Calculated properties

r2SCAN+rVV10 predicts that Pt2Ge(10-11) covered by ZrC(100) has an interfacial work of separation of 3.11 J m-2, a smallest cross-interface atomic separation of 2.00 Å and a contact potential across the interface of -0.929 eV.